Relaxed structures from a DFT study of As on Si's site at the Frank partial of vacancy type in Si (Fd-3m)

They can include metastable forms and reference structures, such as a clean host or a free molecule. Learned potentials proposed many of the starting structures, and made any amorphous part.

The defect in the dipole's cell (AsSi615, charge +1), relaxed in r2SCAN:
616
Lattice="21.269 -20.057 -2.2998 19.0102 20.057 1.6686 0 0 15.3992" pbc="T T T"
Si 31.865 -7.046 -0.557
Si 34.043 -6.045 -0.589
Si 34.055 -3.651 -0.616
Si 29.596 -3.136 -0.616
Si 36.289 -2.788 -0.623
Si 23.003 -13.382 -0.361
Si 23.032 -11.03 -0.365
Si 29.718 -10.591 -0.447
Si 25.26 -10.156 -0.394
Si 25.292 -7.796 -0.394
Si 20.735 -7.3 -0.357
Si 27.483 -6.791 -0.433
Si 20.722 -4.994 -0.351
Si 27.516 -4.41 -0.427
Si 22.924 -4.22 -0.362
Si 18.586 -1.136 -0.365
Si 18.447 -17.276 -0.339
Si 20.72 -16.522 -0.347
Si 20.748 -14.172 -0.341
Si 16.193 -13.321 -0.303
Si 16.202 -10.959 -0.295
Si 18.484 -10.342 -0.329
Si 18.496 -8.024 -0.336
Si 14.018 -6.884 -0.294
Si 14.032 -4.549 -0.329
Si 16.337 -4.171 -0.343
Si 22.734 -1.942 -0.288
Si 11.763 -9.718 -0.196
Si 11.729 -7.329 -0.164
Si 24.842 -1.113 -0.232
Si 7.361 -6.056 -0.085
Si 24.783 1.15 -0.119
Si 27.047 1.416 -0.057
Si 7.394 -3.637 -0.043
Si 9.662 -2.887 -0.048
Si 2.824 -0.382 0.042
Si 7.313 0.44 0.13
Si 9.548 -0.347 0.241
Si 30.762 0.378 1.065
Si 32.986 -0.428 1.194
Si 30.739 -3.881 1.316
Si 32.922 -2.866 1.308
Si 13.173 -1.368 1.277
Si 39.709 -0.38 1.303
Si 37.463 0.396 1.279
Si 30.725 -6.315 1.371
Si 15.451 -1.137 1.435
Si 30.638 2.917 1.366
Si 32.905 3.66 1.364
Si 32.929 6.078 1.405
Si 26.374 -13.253 1.537
Si 26.401 -10.876 1.525
Si 28.581 -9.876 1.485
Si 28.619 -7.485 1.479
Si 24.126 -7.137 1.539
Si 26.32 -3.87 1.527
Si 15.425 1.128 1.532
Si 28.558 7.351 1.484
Si 28.525 9.739 1.516
Si 21.868 -17.286 1.576
Si 24.126 -16.488 1.569
Si 17.326 -14.123 1.613
Si 24.147 -14.124 1.561
Si 19.603 -13.421 1.589
Si 19.627 -11.082 1.591
Si 21.882 -10.314 1.565
Si 15.111 -10.098 1.638
Si 21.897 -7.981 1.564
Si 15.105 -7.753 1.626
Si 17.395 -7.245 1.592
Si 17.412 -4.947 1.582
Si 24.117 -4.807 1.555
Si 19.63 -4.229 1.578
Si 12.964 -3.656 1.594
Si 19.595 -1.923 1.57
Si 21.736 -1.148 1.633
Si 17.532 1.951 1.608
Si 26.268 6.908 1.614
Si 21.802 10.358 1.65
Si 24.084 10.978 1.615
Si 24.097 13.34 1.624
Si 12.838 -10.648 1.711
Si 25.967 -1.598 1.735
Si 21.68 1.151 1.686
Si 17.355 4.229 1.68
Si 23.939 4.195 1.663
Si 12.773 4.425 1.74
Si 26.244 4.574 1.65
Si 19.554 5.008 1.671
Si 19.547 7.314 1.677
Si 14.992 7.81 1.714
Si 21.786 8.04 1.656
Si 15.026 10.169 1.715
Si 17.254 11.043 1.686
Si 17.285 13.395 1.682
Si 19.54 14.186 1.662
Si 19.569 16.536 1.668
Si 21.842 17.291 1.66
Si 8.415 -7 1.823
Si 10.659 -6.372 1.786
Si 10.661 -3.952 1.835
Si 23.818 1.927 1.793
Si 12.803 6.803 1.754
Si 10.568 10.605 1.768
Si 3.981 -3.553 1.91
Si 6.25 -2.803 1.899
Si 3.999 2.801 1.944
Si 10.693 3.149 1.933
Si 6.233 3.663 1.935
Si 6.244 6.058 1.91
Si 8.422 7.06 1.878
Si 6.198 -0.389 2.029
As 27.65 0.131 1.992
Si 3.962 0.407 1.979
Si 10.565 0.682 2.223
Si 29.766 -0.661 2.937
Si 12.602 -0.118 3.145
Si 34.094 0.408 3.144
Si 34.056 -3.651 3.236
Si 29.582 -3.144 3.235
Si 36.289 -2.788 3.228
Si 36.328 -0.394 3.194
Si 31.866 -7.047 3.294
Si 34.044 -6.046 3.261
Si 34.041 2.822 3.273
Si 36.311 3.57 3.261
Si 29.634 3.971 3.333
Si 31.873 7.019 3.347
Si 29.718 -10.591 3.403
Si 27.482 -6.796 3.416
Si 27.505 -4.417 3.436
Si 16.445 -1.902 3.381
Si 29.629 6.393 3.384
Si 18.448 -17.276 3.511
Si 20.72 -16.522 3.503
Si 20.748 -14.172 3.509
Si 23.003 -13.382 3.489
Si 16.192 -13.322 3.547
Si 23.031 -11.03 3.485
Si 18.484 -10.342 3.521
Si 25.26 -10.158 3.456
Si 18.495 -8.024 3.514
Si 25.29 -7.798 3.457
Si 20.735 -7.3 3.494
Si 20.721 -4.994 3.499
Si 14.032 -4.55 3.521
Si 16.337 -4.172 3.507
Si 22.923 -4.22 3.492
Si 18.586 -1.136 3.487
Si 18.533 1.163 3.538
Si 14.217 1.585 3.452
Si 25.177 7.771 3.545
Si 25.176 10.116 3.532
Si 27.448 10.668 3.46
Si 16.202 -10.96 3.555
Si 14.018 -6.884 3.556
Si 22.724 -1.943 3.565
Si 20.674 1.938 3.603
Si 27.33 3.676 3.562
Si 13.972 3.871 3.64
Si 20.647 4.243 3.593
Si 16.16 4.822 3.616
Si 22.864 4.964 3.589
Si 16.159 7.149 3.632
Si 22.888 7.262 3.578
Si 18.385 7.997 3.607
Si 18.405 10.329 3.606
Si 13.885 10.889 3.645
Si 20.659 11.098 3.58
Si 13.914 13.265 3.633
Si 20.686 13.437 3.582
Si 16.141 14.137 3.61
Si 22.963 14.14 3.557
Si 16.163 16.5 3.602
Si 18.42 17.3 3.596
Si 11.762 -9.718 3.654
Si 11.729 -7.33 3.686
Si 24.827 -1.113 3.677
Si 24.804 1.151 3.738
Si 11.668 7.497 3.691
Si 11.706 9.888 3.686
Si 7.361 -6.056 3.765
Si 7.394 -3.637 3.807
Si 9.662 -2.887 3.802
Si 9.562 6.327 3.801
Si 2.824 -0.382 3.892
Si 0.578 0.393 3.868
Si 27.075 1.392 3.922
Si 7.368 2.877 3.863
Si 9.549 3.895 3.851
Si 7.314 0.44 3.98
Si 9.548 -0.348 4.091
Si 30.734 0.383 4.947
Si 32.97 -0.427 5.034
Si 13.174 -1.368 5.127
Si 37.464 0.396 5.13
Si 30.723 -6.314 5.217
Si 30.737 -3.878 5.171
Si 32.918 -2.864 5.156
Si 39.71 -0.38 5.154
Si 30.629 2.917 5.224
Si 32.899 3.658 5.215
Si 28.581 -9.876 5.334
Si 28.618 -7.485 5.33
Si 15.451 -1.138 5.285
Si 32.927 6.077 5.256
Si 28.558 7.348 5.334
Si 21.868 -17.287 5.426
Si 24.125 -16.488 5.419
Si 24.147 -14.124 5.411
Si 19.602 -13.423 5.439
Si 26.374 -13.253 5.387
Si 19.626 -11.084 5.441
Si 26.401 -10.876 5.375
Si 21.88 -10.316 5.415
Si 21.896 -7.984 5.414
Si 17.395 -7.244 5.442
Si 24.123 -7.14 5.39
Si 17.413 -4.947 5.432
Si 24.116 -4.814 5.407
Si 19.631 -4.229 5.428
Si 26.305 -3.867 5.385
Si 12.964 -3.657 5.444
Si 19.594 -1.923 5.422
Si 15.425 1.128 5.382
Si 28.525 9.737 5.366
Si 17.325 -14.124 5.463
Si 15.112 -10.097 5.488
Si 15.106 -7.753 5.476
Si 21.734 -1.15 5.49
Si 21.689 1.15 5.534
Si 17.532 1.951 5.459
Si 17.355 4.229 5.53
Si 23.945 4.19 5.512
Si 26.252 4.558 5.497
Si 19.555 5.007 5.522
Si 26.27 6.896 5.459
Si 19.548 7.314 5.527
Si 21.786 8.039 5.507
Si 21.803 10.358 5.499
Si 17.254 11.043 5.536
Si 24.084 10.977 5.465
Si 24.098 13.339 5.474
Si 17.285 13.395 5.532
Si 19.54 14.186 5.512
Si 19.569 16.536 5.518
Si 21.842 17.291 5.51
Si 12.838 -10.648 5.561
Si 10.659 -6.372 5.636
Si 26.061 -1.583 5.583
Si 12.773 4.425 5.59
Si 12.803 6.803 5.604
Si 14.993 7.81 5.564
Si 15.026 10.169 5.565
Si 10.568 10.604 5.617
Si 8.415 -7.001 5.673
Si 10.661 -3.953 5.685
Si 6.25 -2.804 5.749
Si 23.829 1.921 5.65
Si 8.422 7.06 5.727
Si 3.981 -3.554 5.76
Si 3.962 0.407 5.829
Si 3.999 2.801 5.794
Si 10.693 3.148 5.783
Si 6.234 3.663 5.785
Si 6.244 6.058 5.76
Si 6.198 -0.39 5.879
Si 27.684 0.11 5.874
Si 10.565 0.682 6.073
Si 29.722 -0.672 6.806
Si 36.322 -0.394 7.039
Si 12.602 -0.119 6.995
Si 34.084 0.406 6.991
Si 31.864 -7.045 7.142
Si 34.042 -6.045 7.11
Si 34.053 -3.649 7.086
Si 29.591 -3.14 7.091
Si 36.287 -2.788 7.076
Si 34.038 2.82 7.122
Si 36.308 3.569 7.111
Si 16.445 -1.902 7.231
Si 29.626 3.976 7.189
Si 29.629 6.395 7.235
Si 31.873 7.021 7.198
Si 23.003 -13.383 7.339
Si 23.031 -11.031 7.335
Si 29.718 -10.591 7.253
Si 25.26 -10.158 7.306
Si 25.291 -7.798 7.307
Si 20.735 -7.3 7.344
Si 27.482 -6.793 7.268
Si 20.723 -4.994 7.35
Si 27.51 -4.415 7.283
Si 22.923 -4.218 7.342
Si 18.586 -1.136 7.338
Si 14.217 1.585 7.302
Si 27.449 10.667 7.309
Si 18.446 -17.277 7.36
Si 20.719 -16.523 7.353
Si 20.747 -14.173 7.359
Si 16.191 -13.323 7.396
Si 16.202 -10.961 7.405
Si 18.483 -10.343 7.371
Si 18.496 -8.024 7.364
Si 14.018 -6.883 7.406
Si 14.032 -4.549 7.371
Si 16.337 -4.171 7.357
Si 22.744 -1.939 7.414
Si 18.537 1.163 7.386
Si 27.324 3.674 7.424
Si 20.649 4.242 7.442
Si 22.867 4.962 7.438
Si 22.89 7.26 7.427
Si 25.18 7.765 7.391
Si 25.177 10.111 7.38
Si 20.659 11.098 7.43
Si 20.686 13.436 7.432
Si 22.963 14.139 7.407
Si 18.42 17.3 7.445
Si 11.762 -9.718 7.503
Si 11.729 -7.33 7.535
Si 24.85 -1.116 7.498
Si 20.679 1.937 7.45
Si 13.972 3.871 7.49
Si 16.161 4.822 7.465
Si 16.159 7.149 7.481
Si 11.668 7.497 7.541
Si 18.386 7.996 7.456
Si 11.706 9.888 7.536
Si 18.406 10.328 7.456
Si 13.885 10.889 7.495
Si 13.914 13.265 7.484
Si 16.141 14.137 7.46
Si 16.163 16.5 7.452
Si 7.361 -6.056 7.614
Si 24.834 1.149 7.586
Si 7.394 -3.637 7.656
Si 9.662 -2.887 7.652
Si 2.824 -0.382 7.742
Si 0.578 0.393 7.718
Si 27.111 1.385 7.732
Si 7.368 2.877 7.713
Si 9.549 3.896 7.701
Si 9.562 6.327 7.651
Si 7.313 0.44 7.83
Si 9.548 -0.348 7.941
Si 30.739 0.368 8.784
Si 32.972 -0.427 8.891
Si 30.739 -3.885 9.021
Si 32.918 -2.863 9.007
Si 13.174 -1.368 8.977
Si 39.707 -0.38 9.002
Si 37.46 0.396 8.977
Si 30.724 -6.316 9.07
Si 15.452 -1.137 9.135
Si 30.626 2.907 9.069
Si 32.895 3.656 9.064
Si 32.927 6.074 9.105
Si 26.374 -13.253 9.237
Si 26.401 -10.877 9.225
Si 28.58 -9.876 9.184
Si 28.618 -7.486 9.179
Si 24.124 -7.138 9.239
Si 26.309 -3.859 9.231
Si 15.426 1.128 9.231
Si 28.557 7.35 9.184
Si 28.525 9.738 9.216
Si 21.868 -17.287 9.275
Si 24.125 -16.488 9.268
Si 17.325 -14.124 9.313
Si 24.147 -14.125 9.26
Si 19.602 -13.422 9.288
Si 19.626 -11.084 9.29
Si 21.88 -10.316 9.264
Si 15.111 -10.097 9.338
Si 21.897 -7.983 9.264
Si 15.106 -7.753 9.325
Si 17.395 -7.244 9.292
Si 17.413 -4.947 9.282
Si 24.12 -4.811 9.255
Si 19.631 -4.228 9.277
Si 12.964 -3.656 9.294
Si 19.599 -1.923 9.271
Si 21.741 -1.15 9.334
Si 17.533 1.951 9.307
Si 26.251 4.566 9.347
Si 26.269 6.901 9.312
Si 21.803 10.357 9.349
Si 24.085 10.975 9.314
Si 24.098 13.338 9.323
Si 12.838 -10.648 9.41
Si 26.066 -1.573 9.421
Si 21.692 1.15 9.382
Si 17.356 4.229 9.38
Si 23.946 4.186 9.363
Si 12.773 4.425 9.439
Si 19.556 5.007 9.371
Si 19.548 7.313 9.376
Si 14.992 7.81 9.414
Si 21.787 8.038 9.355
Si 15.026 10.169 9.415
Si 17.254 11.043 9.385
Si 17.285 13.395 9.381
Si 19.54 14.186 9.361
Si 19.569 16.536 9.368
Si 21.842 17.291 9.36
Si 8.415 -7 9.523
Si 10.659 -6.372 9.485
Si 10.661 -3.952 9.535
Si 23.834 1.917 9.487
Si 12.803 6.803 9.454
Si 10.567 10.605 9.466
Si 3.981 -3.554 9.609
Si 6.25 -2.803 9.598
Si 3.999 2.801 9.643
Si 10.693 3.149 9.633
Si 6.233 3.663 9.635
Si 6.244 6.058 9.609
Si 8.421 7.06 9.577
Si 6.198 -0.389 9.729
Si 27.684 0.129 9.715
Si 3.962 0.407 9.679
Si 10.565 0.682 9.922
Si 29.718 -0.67 10.647
Si 12.602 -0.118 10.844
Si 34.089 0.405 10.84
Si 34.055 -3.65 10.934
Si 29.592 -3.137 10.937
Si 36.288 -2.788 10.926
Si 36.324 -0.394 10.891
Si 31.865 -7.047 10.993
Si 34.043 -6.045 10.96
Si 34.038 2.819 10.971
Si 36.308 3.569 10.96
Si 29.628 3.974 11.034
Si 31.873 7.02 11.046
Si 29.718 -10.591 11.103
Si 27.482 -6.792 11.116
Si 27.512 -4.414 11.128
Si 16.446 -1.902 11.081
Si 29.629 6.393 11.083
Si 18.447 -17.276 11.209
Si 20.719 -16.523 11.202
Si 20.747 -14.172 11.208
Si 23.003 -13.383 11.188
Si 16.191 -13.322 11.246
Si 23.032 -11.031 11.184
Si 18.484 -10.342 11.22
Si 25.26 -10.157 11.155
Si 18.496 -8.024 11.213
Si 25.291 -7.798 11.155
Si 20.735 -7.3 11.193
Si 20.723 -4.994 11.198
Si 14.033 -4.549 11.221
Si 16.337 -4.171 11.206
Si 22.924 -4.218 11.189
Si 18.588 -1.137 11.185
Si 18.536 1.163 11.235
Si 14.218 1.585 11.151
Si 25.179 7.769 11.242
Si 25.176 10.114 11.232
Si 27.449 10.668 11.159
Si 16.202 -10.96 11.254
Si 14.018 -6.884 11.256
Si 22.745 -1.939 11.262
Si 24.852 -1.116 11.337
Si 20.676 1.937 11.295
Si 27.325 3.676 11.272
Si 13.972 3.871 11.339
Si 20.649 4.243 11.292
Si 16.161 4.822 11.315
Si 22.867 4.962 11.285
Si 16.159 7.149 11.331
Si 22.889 7.26 11.277
Si 18.386 7.996 11.306
Si 18.405 10.329 11.305
Si 13.885 10.889 11.345
Si 20.659 11.098 11.279
Si 13.913 13.266 11.333
Si 20.686 13.437 11.281
Si 16.14 14.137 11.309
Si 22.963 14.139 11.256
Si 16.162 16.501 11.301
Si 18.419 17.3 11.295
Si 11.762 -9.718 11.353
Si 11.729 -7.329 11.385
Si 24.831 1.149 11.43
Si 11.667 7.498 11.391
Si 11.705 9.889 11.385
Si 7.361 -6.056 11.464
Si 7.394 -3.637 11.506
Si 9.662 -2.887 11.502
Si 9.562 6.328 11.501
Si 2.823 -0.382 11.591
Si 0.576 0.393 11.567
Si 27.108 1.388 11.578
Si 7.368 2.877 11.563
Si 9.548 3.896 11.551
Si 7.313 0.44 11.679
Si 9.548 -0.347 11.791
Si 30.741 0.366 12.625
Si 32.974 -0.427 12.739
Si 13.174 -1.368 12.827
Si 37.462 0.396 12.828
Si 30.724 -6.315 12.919
Si 30.741 -3.883 12.865
Si 32.92 -2.864 12.856
Si 39.708 -0.38 12.853
Si 30.628 2.906 12.913
Si 32.897 3.656 12.913
Si 28.58 -9.875 13.035
Si 28.618 -7.484 13.029
Si 15.451 -1.137 12.984
Si 32.927 6.075 12.954
Si 28.558 7.351 13.032
Si 21.868 -17.286 13.125
Si 24.125 -16.488 13.118
Si 24.147 -14.124 13.11
Si 19.603 -13.422 13.138
Si 26.374 -13.253 13.087
Si 19.627 -11.083 13.14
Si 26.401 -10.876 13.075
Si 21.881 -10.316 13.114
Si 21.897 -7.983 13.113
Si 17.395 -7.244 13.141
Si 24.124 -7.139 13.088
Si 17.413 -4.947 13.132
Si 24.118 -4.812 13.103
Si 19.631 -4.229 13.126
Si 26.308 -3.865 13.076
Si 12.964 -3.656 13.144
Si 19.597 -1.924 13.12
Si 15.426 1.128 13.081
Si 28.525 9.739 13.066
Si 17.326 -14.123 13.162
Si 15.112 -10.097 13.187
Si 15.106 -7.753 13.175
Si 21.739 -1.151 13.18
Si 21.682 1.149 13.23
Si 17.533 1.951 13.156
Si 17.355 4.229 13.23
Si 23.945 4.191 13.214
Si 26.25 4.568 13.192
Si 19.555 5.007 13.22
Si 26.269 6.905 13.164
Si 19.548 7.314 13.226
Si 21.787 8.04 13.205
Si 21.803 10.358 13.199
Si 17.254 11.043 13.235
Si 24.084 10.977 13.164
Si 24.098 13.34 13.173
Si 17.284 13.395 13.231
Si 19.54 14.186 13.211
Si 19.568 16.536 13.217
Si 21.841 17.291 13.209
Si 12.838 -10.648 13.26
Si 10.659 -6.372 13.335
Si 26.067 -1.578 13.26
Si 23.821 1.922 13.32
Si 12.773 4.426 13.289
Si 12.802 6.804 13.303
Si 14.992 7.81 13.264
Si 15.026 10.17 13.264
Si 10.568 10.604 13.317
Si 8.415 -7 13.373
Si 10.661 -3.952 13.385
Si 6.25 -2.803 13.448
Si 8.421 7.06 13.427
Si 3.981 -3.553 13.459
Si 27.695 0.115 13.548
Si 3.961 0.408 13.528
Si 3.999 2.801 13.493
Si 10.693 3.149 13.482
Si 6.233 3.663 13.485
Si 6.244 6.058 13.459
Si 6.198 -0.389 13.578
Si 10.565 0.682 13.772
Si 29.729 -0.666 14.497
Si 36.325 -0.394 14.742
Si 12.602 -0.118 14.694
Si 34.09 0.406 14.688
Si 34.04 2.821 14.819
Si 36.31 3.57 14.81
Si 16.445 -1.902 14.93
Si 29.638 3.975 14.881
Si 29.63 6.396 14.933
Si 31.874 7.021 14.896
Si 14.218 1.585 15.001
Si 27.448 10.668 15.009
Si 18.534 1.164 15.086
Si 20.675 1.938 15.147
Si 27.334 3.704 15.131
Si 20.647 4.243 15.142
Si 22.863 4.965 15.135
Si 22.888 7.263 15.127
Si 25.177 7.772 15.093
Si 25.175 10.116 15.081
Si 20.659 11.098 15.129
Si 20.686 13.437 15.131
Si 22.963 14.14 15.107
Si 18.42 17.3 15.145
Si 13.972 3.871 15.189
Si 16.16 4.822 15.165
Si 16.159 7.15 15.181
Si 11.667 7.498 15.241
Si 18.385 7.997 15.156
Si 11.705 9.889 15.236
Si 18.405 10.329 15.155
Si 13.885 10.889 15.195
Si 13.913 13.266 15.183
Si 16.14 14.137 15.159
Si 16.162 16.5 15.151
Si 0.577 0.393 15.417
Si 7.368 2.877 15.413
Si 9.549 3.896 15.401
Si 9.562 6.328 15.351
